Computed values

crystal; system; theory; remark; distance from Hf to its nearest bonded Cl neighbour [Å]; distance from Hf to its farthest bonded Cl neighbor [Å]; minimum Hf–F bond distance to the substrate [Å]; longest Hf–F bond length to the surface [Å]; Hf–O bond length to the surface [Å]; z coordinate relative to the highest non-hydrogen atom of the slab without adsorbate [Å]
amorphous Al2O3 with 7.2 F per nm²; "Hf atom (in Cl3Hf; bonded to 3 Cl, and to 2 F and O of the surface) of reacted HfCl4 (split into Cl3Hf (on F and O) and Cl (on Al)), coverage 0.90 per nm²"; r2SCAN+rVV10; "one small patch, and a learned potential made the glass; the surface is metastable, as it has a lower form; other products may be lower"; 2.32; 2.33; 2.20; 2.26; 2.24; 0.4